Calculated properties

CoPtGeSi (space group P2₁, #4), (001)-oriented surface, 11.0 Å thick; PBEsol; work function 5.18 eV
indium gallium aluminum phosphide In₂GaAl₂P₅ (space group Cm, #8), (010)-oriented surface, 6.0 Å thick; WC; calculated direct gap E_g,dir 0.750 eV
Al₆P₂As₃Sb (space group Cm, #8); PBEsol; reciprocal of the direction-averaged inverse hole effective mass 0.295 m₀
SnSiGeC3 (space group Cm); TPSS; reciprocal of the direction-averaged inverse hole effective mass 0.418 m₀
Al₅As₂Sb₃ (space group I4̄m2, #119), (100)-oriented surface, 6.3 Å thick; PBEsol; mean nearest-neighbour distance 2.548 Å; slab thickness d between the centres of the outermost atoms 4.891 Å; shortest interatomic distance 2.458 Å
rock-salt scandium nitride (space group Fm3̄m, #225), (001)-oriented surface, 11.3 Å thick; WC; work function 3.55 eV
hafnium zirconium nitride Hf₂Zr₃N₅ (space group C2/m, #12); SevenNet-0 (machine-learned potential); compression modulus 268 GPa
Sr6MgCdIr2O12 (space group R32); PBEsol; largest atomic spin magnetic moment 0.583 μ_B
strontium calcium silicide SrCaSi (space group Pnma, #62), (001)-oriented surface, 18.0 Å thick; HSE06@PBE; calculated band gap 0.64 eV
Nb₂AsP (space group Cm, #8); PBE (remark: doubtful); shear modulus (VRH average) 89.89 GPa; VRH Young's modulus 230.1 GPa; ν_VRH 0.280; longitudinal sound velocity v_l (polycrystalline) 6.395 km s⁻¹; isotropic aggregate V_S 3.535 km s⁻¹; θ_D^el 457.5 K
SbGaSe2Te (space group R3m); optB88-vdW; DOS(E_F) 0.150 states/eV per atom
Nb₂SeS₃Br₄ (space group Cm, #8); r2SCAN+D3(BJ); mean interlayer spacing ⟨d⟩ 6.473 Å